r2SCAN + Landauer transport run on Co at the Σ5 (310)[001] symmetric tilt grain boundary of Cu (fcc), substitutional (Cu replaced), solute loading 1.24 atoms per nm² (remark: this method missed its lab check on pure metals' clean boundaries; the functionals differ widely on the added resistance; what a magnetic solute adds depends strongly on the functional; may not be converged) finished: spin-resolved specific resistance (spin up) = 0.297 fΩ m², RA of the spin-down channel alone = 0.307 fΩ m²